DFT results

r²SCAN gives Ba7Au5 (C2/m) a N_5d(EF) of Ba in states/(eV·Ba atom) of 0.69 and a N_5d(EF) of Au in states/(eV·Au atom) of 0.022.
r²SCAN predicts that YIrGa (Pnma) has a N_4d(EF) of Y in states/(eV·Y atom) of 0.71, a N_5d(EF) of Ir in states/(eV·Ir atom) of 0.43, a N_4s(EF) of Ga in states/(eV·Ga atom) of 0.028 and a N_4p(EF) of Ga in states/(eV·Ga atom) of 0.69.
r²SCAN predicts that SrRhAl9 (P63/mmc) has a N_4d(EF) of Sr in states/(eV·Sr atom) of 0.28, a N_4d(EF) of Rh in states/(eV·Rh atom) of 0.23 and a N_3p(EF) of Al in states/(eV·Al atom) of 0.27.
r²SCAN predicts that SrPd2GaGe (P4/nmm) has a N_4d(EF) of Sr in states/(eV·Sr atom) of 0.50, a N_4d(EF) of Pd in states/(eV·Pd atom) of 0.30, a N_4s(EF) of Ga in states/(eV·Ga atom) of 0.050, a N_4p(EF) of Ga in states/(eV·Ga atom) of 0.70, a N_4s(EF) of Ge in states/(eV·Ge atom) of 0.056 and a N_4p(EF) of Ge in states/(eV·Ge atom) of 0.61.
r2SCAN+rVV10 gives V3InSb5 (P6/mmm) a N_3d(EF) of V in states/(eV·V atom) of 0.75, a N_5s(EF) of In in states/(eV·In atom) of 0.033, a N_5p(EF) of In in states/(eV·In atom) of 0.85, a N_5s(EF) of Sb in states/(eV·Sb atom) of 0.030 and a N_5p(EF) of Sb in states/(eV·Sb atom) of 0.27.
r²SCAN predicts that Mn3AsN (I4/mcm) has a N_3d(EF) of Mn in states/(eV·Mn atom) of 0.10, a N_4s(EF) of As in states/(eV·As atom) of 0.004, a N_4p(EF) of As in states/(eV·As atom) of 0.050 and a N_2p(EF) of N in states/(eV·N atom) of 0.028.
r²SCAN gives SrIrPdGaSn (P4/nmm) a N_5p(EF) of Sn in states/(eV·Sn atom) of 0.28.
r²SCAN predicts that Zr2ZnAl2 (C2/m) has a N_4d(EF) of Zr in states/(eV·Zr atom) of 1.19, a N_3d(EF) of Zn in states/(eV·Zn atom) of 0.025 and a N_3p(EF) of Al in states/(eV·Al atom) of 0.20.
r²SCAN predicts that Ba3Zn2Ga3 (C2/m) has a N_5d(EF) of Ba in states/(eV·Ba atom) of 0.55, a N_3d(EF) of Zn in states/(eV·Zn atom) of 0.011, a N_4s(EF) of Ga in states/(eV·Ga atom) of 0.029 and a N_4p(EF) of Ga in states/(eV·Ga atom) of 0.64.
r²SCAN predicts that Mg3Ag2Zn9 (Immm) has a N_4d(EF) of Ag in states/(eV·Ag atom) of 0.043 and a N_3d(EF) of Zn in states/(eV·Zn atom) of 0.006.
r²SCAN predicts that ScPt6Sb (P4/mmm) has a N_3d(EF) of Sc in states/(eV·Sc atom) of 0.075, a N_5d(EF) of Pt in states/(eV·Pt atom) of 0.45, a N_5s(EF) of Sb in states/(eV·Sb atom) of 0.008 and a N_5p(EF) of Sb in states/(eV·Sb atom) of 0.24.
r²SCAN gives Ta4MnCo (I422) a N_5d(EF) of Ta in states/(eV·Ta atom) of 0.81, a N_3d(EF) of Mn in states/(eV·Mn atom) of 0.70 and a N_3d(EF) of Co in states/(eV·Co atom) of 0.60.
r²SCAN predicts that Mg4CuIn3 (P4/mmm) has a N_3d(EF) of Cu in states/(eV·Cu atom) of 0.052, a N_5s(EF) of In in states/(eV·In atom) of 0.11 and a N_5p(EF) of In in states/(eV·In atom) of 0.39.
r²SCAN gives MnZn6 (R-3m) a N_3d(EF) of Mn in states/(eV·Mn atom) of 0.58 and a N_3d(EF) of Zn in states/(eV·Zn atom) of 0.006.
r²SCAN gives Pd2Zn3In (P6/mmm) a N_4d(EF) of Pd in states/(eV·Pd atom) of 0.26, a N_3d(EF) of Zn in states/(eV·Zn atom) of 0.008, a N_5s(EF) of In in states/(eV·In atom) of 0.20 and a N_5p(EF) of In in states/(eV·In atom) of 0.55.
r²SCAN predicts that Ag3Au3Ga2 (Cmcm) has a N_4d(EF) of Ag in states/(eV·Ag atom) of 0.054, a N_5d(EF) of Au in states/(eV·Au atom) of 0.081, a N_4s(EF) of Ga in states/(eV·Ga atom) of 0.098 and a N_4p(EF) of Ga in states/(eV·Ga atom) of 0.45.